Crystal  System  Theory  Remark  Result
Ru(0001)/CaIn2P2(0001) interface  -  r2SCAN+rVV10  this method failed a lab check: work of separation  work of separation W_sep 2.71 J/m^2
CuAl2(110)/NbFeSb(110) interface  -  r2SCAN+rVV10  -  shortest interfacial contact distance 2.34 Å; potential step due to the interface dipole 0.51 eV
Ir2Si on N-terminated diamond(001)  -  DFT (r2SCAN)  -  interface energy 3.67 J/m^2
TiAl(101) bonded to B-terminated AlB2(10−14)  -  r2SCAN+rVV10  -  vertical distance across the interface 1.38 Å
Sb substituting for Si at the HfSi2(010)/Si(001) interface  1.69×10¹⁴ per cm²  DFT (r2SCAN)  the contact is strongly strained; an idealized interface; this method failed its lab check  solute segregation energy ΔE_seg referenced to a bulk-like site in Si -0.69 eV; impurity segregation energy (interface minus bulk HfSi2) 0.14 eV; partition energy in HfSi2 relative to Si -0.83 eV
AuCd on amorphous HfO2  -  DFT (r2SCAN)  a learned potential made the glass; this method failed a lab check: effective work function on HfO₂  effective work function 4.089 eV
interface between Mo3Mn and Al2O3  -  r2SCAN with HSE06 band edges  a learned potential made the glass; doubtful  Schottky barrier height for holes 4.501 eV
P21 HfZrO4(10-2) [ferroelectric hafnia (210)] on Pnna SnWO4(010)  -  r2SCAN+rVV10  -  work of separation W_sep 0.96 J/m^2; shortest interfacial contact distance 2.08 Å; potential step due to the interface dipole 0.50 eV
CuAlTe2(110)/GaSb(110) stack  -  r2SCAN+rVV10 with HSE06 band edges  this method missed its lab check  CBO (CuAlTe2 − GaSb) 0.80 eV
SnO2(100)/CuBr(110) stack  -  r2SCAN+rVV10 with HSE06 band edges  -  VBO (SnO2 − CuBr) -2.21 eV; CBO (SnO2 − CuBr) -1.54 eV
RhTe(10-10)/FePt(001) interface  -  r2SCAN+rVV10  -  work of separation W_sep 2.74 J/m^2; shortest interfacial contact distance 2.46 Å; Φ(RhTe) − Φ(FePt) 0.24 eV
CaHfO3/PbHf0.25Sn0.75O3, strained to CaHfO3 (001)  -  a dielectric-dependent hybrid + SOC  this method failed a lab check: barrier for electrons  CBO (PbHf0.25Sn0.75O3 − CaHfO3) -2.482 eV
VNi2Ga/c-BN(001) stack  -  r2SCAN with HSE06 band edges  this method failed its lab check  Schottky barrier height for electrons 3.28 eV; Schottky barrier height for holes 2.50 eV
Ru2B3(10-11)/SrSe(100) interface  -  r2SCAN+rVV10  this method failed a lab check: work of separation  work of separation W_sep 1.34 J/m^2
Fe in place of Ga or In at the interface of In0.5Ga0.5As on InP(001)  1.43×10¹⁴ per cm²  DFT (r2SCAN)  -  ΔE (substituting for Ga in bulk In0.5Ga0.5As, relative to the main interface site) 0.05 eV
Hf0.6La0.4O1.54N0.17/4H-SiC stack  -  DFT (r2SCAN)  a learned potential made the glass  insulator mass density ρ 7.912 g/cc; ε_∞ of the gate dielectric 4.410
Ti5Te4(110)/SnNb2O6(100) interface  -  r2SCAN+rVV10  -  shortest interfacial contact distance 3.04 Å; potential step due to the interface dipole 0.18 eV
Pnma GeS(100) on C2/m Y2Si2O7(010)  -  r2SCAN+rVV10  -  work of separation W_sep 0.86 J/m^2; shortest interfacial contact distance 1.90 Å; potential step due to the interface dipole 1.92 eV
Pd(111) bonded to C-terminated MoC(0001)  -  r2SCAN+rVV10  -  work of separation W_sep 4.93 J/m^2; min(W_sep, 2γ_metal) 3.78 J/m^2; wetting angle 0 degrees; vertical distance across the interface 1.52 Å
MgI2(0001)/YVO4(100) interface  -  r2SCAN+rVV10  -  work of separation W_sep 0.24 J/m^2; shortest interfacial contact distance 3.28 Å; potential step due to the interface dipole -0.06 eV
amorphous Al0.5Y0.5O1.29N0.14 on Ge  -  r2SCAN with hybrid band edges  a learned potential made the glass; this method failed its lab check  CBO (Al0.5Y0.5O1.29N0.14 − Ge) 2.642 eV; VBO (Ge − Al0.5Y0.5O1.29N0.14) 2.221 eV
AlFe on amorphous Al2O3  -  DFT (r2SCAN)  a learned potential made the glass; this method failed a lab check: effective work function on HfO₂  effective work function 3.638 eV
Cr(110) on Nb-ended NbB2(0001) (aluminium diboride structure)  -  r2SCAN+rVV10  this method failed its lab check  work of separation W_sep 4.59 J/m^2; min(W_sep, 2γ_metal) 4.59 J/m^2
VIr3(100) on top of RuS2(100)  -  r2SCAN+rVV10 with HSE06 band edges  this method failed a lab check: a barrier's change between two metals on one substrate  Schottky barrier height for electrons 0.06 eV; Schottky barrier height for holes 1.68 eV